Q: What does r2SCAN+U give for rhombohedral CrKF6 [R-3, #148]?
A: The enthalpy of formation is -2.61 eV/atom.

Task: estimate the r2SCAN+rVV10 result for orthorhombic ZrAsS (011) [Immm, #71].
Answer: specific surface energy 0.81 J m-2